Calculated properties

According to transition-state theory on RPBE with PBEsol's prefactor, an isolated H adatom on Rh(111) (remark: the same calculation in r2SCAN+rVV10 missed its lab check on barriers) has a rate per path of hopping in the easiest direction (25 °C) of 2.6e+11 s⁻¹ and a rate per path of hopping in the easiest direction (100 °C) of 5.8e+11 s⁻¹.

According to transition-state theory on PBEsol with r2SCAN+rVV10's prefactor, an isolated Cu adatom on Ru(0001) (remark: the same calculation in r2SCAN+rVV10 missed its lab check on barriers) has a rate per path of hopping in the easiest direction (25 °C) of 1.4e+10 s⁻¹ and a rate per path of hopping in the easiest direction (100 °C) of 3.7e+10 s⁻¹.

According to transition-state theory on PBEsol with r2SCAN+rVV10's prefactor, a single F adatom on Mo(110) (remark: the same calculation in r2SCAN+rVV10 missed its lab check on barriers; only a scale, as the barrier is under 3 kT) has a rate per path of hopping in the easiest direction (25 °C) of 1.2e+12 s⁻¹, a rate per path of hopping in the easiest direction (100 °C) of 1.5e+12 s⁻¹, a rate per path of hopping in the easiest direction (250 °C) of 2e+12 s⁻¹ and a rate per path of hopping in the easiest direction (400 °C) of 2.4e+12 s⁻¹.

At the transition-state theory on HSE06//r2SCAN+rVV10 with r2SCAN+rVV10's prefactor level, a single Ru adatom on monolayer MoS2 under 3% of biaxial tension (remark: the same calculation in r2SCAN+rVV10 missed its lab check on barriers; the program warned about an electronic state) shows a rate per path of hopping in the easiest direction (25 °C) of 0.45 s⁻¹, a rate per path of hopping in the easiest direction (100 °C) of 190 s⁻¹, a rate per path of hopping in the easiest direction (250 °C) of 180000 s⁻¹ and a rate per path of hopping in the easiest direction (400 °C) of 8.4e+06 s⁻¹.

According to transition-state theory on r2SCAN+rVV10 with RPBE's prefactor, a lone Mo adatom on 1.5% biaxially compressed Co(0001) (remark: not checked against measurements) has a rate per path of hopping in the easiest direction (25 °C) of 1.2e+09 s⁻¹, a rate per path of hopping in the easiest direction (100 °C) of 5.7e+09 s⁻¹, a rate per path of hopping in the easiest direction (250 °C) of 3.5e+10 s⁻¹ and a rate per path of hopping in the easiest direction (400 °C) of 9.4e+10 s⁻¹.

According to transition-state theory on RPBE with r2SCAN+rVV10's prefactor, a lone Ta ad-atom directly on TaC(100), with no layer in between (remark: the same calculation in r2SCAN+rVV10 missed its lab check on barriers) has a rate per path of hopping in the easiest direction (25 °C) of 82000 s⁻¹, a rate per path of hopping in the easiest direction (100 °C) of 2.2e+06 s⁻¹, a rate per path of hopping in the easiest direction (250 °C) of 9.7e+07 s⁻¹ and a rate per path of hopping in the easiest direction (400 °C) of 7.8e+08 s⁻¹.

At the transition-state theory on r2SCAN+rVV10 level, a single Co adatom on Cu(100) under 3% of biaxial tension (remark: not checked against measurements) shows a rate per path of hopping in the easiest direction (25 °C) of 8.0 s⁻¹, a rate per path of hopping in the easiest direction (100 °C) of 1800 s⁻¹, a rate per path of hopping in the easiest direction (250 °C) of 850000 s⁻¹ and a rate per path of hopping in the easiest direction (400 °C) of 2.6e+07 s⁻¹.

According to transition-state theory on PBEsol with r2SCAN+rVV10's prefactor, an isolated Ir adatom on Ir(111) with 0.25 ML of Ta substituted into the surface layer (remark: not checked against measurements; the added element's arrangement is assumed) has a rate per path of hopping in the easiest direction (25 °C) of 64 s⁻¹, a rate per path of hopping in the easiest direction (100 °C) of 8800 s⁻¹, a rate per path of hopping in the easiest direction (250 °C) of 2.4e+06 s⁻¹ and a rate per path of hopping in the easiest direction (400 °C) of 5.3e+07 s⁻¹.